First-principles data

## bare W(110), MoF6 adsorbed on a full inhibitor layer of bis(dimethylamino)dimethylsilane (bound by SiMe2(NMe2)2 → SiC4H12N* + C2H6N*; 1.3 per nm²), 1.48 nm² cell
transition-state theory on r²SCAN+rVV10 results
remark: not checked against measurements; with estimated vibrations
Arrhenius activation energy for molecular desorption (400 °C): 3.09 eV
log10 of the pre-exponential for desorption of the adsorbed molecule without reaction, in s⁻¹, at 400 °C: 16.6
250 °C rate constant for desorption as the intact molecule, as log10(k/s⁻¹): -13.2
400 °C rate constant for desorption as the intact molecule, as log10(k/s⁻¹): -6.6
550 °C rate constant for desorption as the intact molecule, as log10(k/s⁻¹): -2.4

## amorphous Si3N4 with 4.3 NH2 and 4.3 NH per nm², p-toluidine adsorbed, 1.16 nm² cell
transition-state theory on HSE06-D3(BJ)//r²SCAN+rVV10 results
remark: not checked against measurements; one patch of a glass that a learned potential made; the slab has a lower form
Arrhenius activation energy for molecular desorption (250 °C): 0.88 eV
150 °C rate constant for desorption as the intact molecule, as log10(k/s⁻¹): 7.4
250 °C rate constant for desorption as the intact molecule, as log10(k/s⁻¹): 9.5
350 °C rate constant for desorption as the intact molecule, as log10(k/s⁻¹): 10.8
450 °C rate constant for desorption as the intact molecule, as log10(k/s⁻¹): 11.8

## amorphous HfO2 film surface with an areal OH density of 6.7/nm², CF3COOH adsorbed, 1.19 nm² cell
transition-state theory on r²SCAN+rVV10 results
remark: not checked against measurements; one patch of a glass that a learned potential made
Arrhenius activation energy for molecular desorption (250 °C): 1.17 eV
log10 of the pre-exponential for desorption of the adsorbed molecule without reaction, in s⁻¹, at 250 °C: 18.2
150 °C rate constant for desorption as the intact molecule, as log10(k/s⁻¹): 4.2
250 °C rate constant for desorption as the intact molecule, as log10(k/s⁻¹): 6.9
350 °C rate constant for desorption as the intact molecule, as log10(k/s⁻¹): 8.7
450 °C rate constant for desorption as the intact molecule, as log10(k/s⁻¹): 10.0

## amorphous SiO2 film surface with an areal OH density of 4.1/nm², TiCl4 adsorbed on a full inhibitor layer of acetic acid (bound by AcOH + OH* → C2H3O2* + H2O; 3.4 per nm²), less one molecule per cell,, 1.45 nm² cell
transition-state theory on optB88-vdW//r²SCAN+rVV10 results
remark: not checked against measurements; one patch of a glass that a learned potential made; the slab has a lower form; with estimated vibrations
Arrhenius activation energy for molecular desorption (250 °C): 0.86 eV
150 °C rate constant for desorption as the intact molecule, as log10(k/s⁻¹): 6.6
250 °C rate constant for desorption as the intact molecule, as log10(k/s⁻¹): 8.6
350 °C rate constant for desorption as the intact molecule, as log10(k/s⁻¹): 9.9

## amorphous Al2O3 with 7.2 OH per nm², (ethylcyclopentadienyl)(pyrrolyl)ruthenium adsorbed, 1.11 nm² cell
transition-state theory on r²SCAN+rVV10 results
remark: not checked against measurements; one patch of a glass that a learned potential made; the slab has a lower form
Arrhenius activation energy for molecular desorption (250 °C): 1.85 eV
log10 of the pre-exponential for desorption of the adsorbed molecule without reaction, in s⁻¹, at 250 °C: 19.0
150 °C rate constant for desorption as the intact molecule, as log10(k/s⁻¹): -3.0
250 °C rate constant for desorption as the intact molecule, as log10(k/s⁻¹): 1.2
350 °C rate constant for desorption as the intact molecule, as log10(k/s⁻¹): 4.1
450 °C rate constant for desorption as the intact molecule, as log10(k/s⁻¹): 6.1

## Mo (110), bare, MoCl5 adsorbed on a full inhibitor layer of imidazole (bound by imidazole → C3H3N2* + ½ H2; 5.9 per nm²), less one molecule per cell,, 1.54 nm² cell
transition-state theory on optB88-vdW//r²SCAN+rVV10 results
remark: not checked against measurements; each molecule is taken to wait as the bound ion; the adsorbed precursor is ionized, so this holds only at about one per cell; with estimated vibrations
Arrhenius activation energy for molecular desorption (400 °C): 3.65 eV
250 °C rate constant for desorption as the intact molecule, as log10(k/s⁻¹): -18.3
400 °C rate constant for desorption as the intact molecule, as log10(k/s⁻¹): -10.5
550 °C rate constant for desorption as the intact molecule, as log10(k/s⁻¹): -5.5

## m-ZrO2(-111) hydroxylated with 4.5 bridging OH nm⁻², MoO2Br2 adsorbed, 1.33 nm² cell
transition-state theory on rev-vdW-DF2//r²SCAN+rVV10 results
remark: not checked against measurements; includes a rearrangement of the surface; the adsorbed molecule has a nearly broken bond
Arrhenius activation energy for molecular desorption (250 °C): 2.09 eV
150 °C rate constant for desorption as the intact molecule, as log10(k/s⁻¹): -6.8
250 °C rate constant for desorption as the intact molecule, as log10(k/s⁻¹): -2.0
350 °C rate constant for desorption as the intact molecule, as log10(k/s⁻¹): 1.2
450 °C rate constant for desorption as the intact molecule, as log10(k/s⁻¹): 3.5

## bare Ru(0001), (benzene)(1,3-cyclohexadiene)ruthenium adsorbed on a full inhibitor layer of aniline (bound by aniline → C6H6N* + ½ H2; 1.9 per nm²), 1.57 nm² cell
transition-state theory on rev-vdW-DF2//r²SCAN+rVV10 results
remark: not checked against measurements; with estimated vibrations
Arrhenius activation energy for molecular desorption (250 °C): 0.75 eV
150 °C rate constant for desorption as the intact molecule, as log10(k/s⁻¹): 8.9
250 °C rate constant for desorption as the intact molecule, as log10(k/s⁻¹): 10.7
350 °C rate constant for desorption as the intact molecule, as log10(k/s⁻¹): 11.8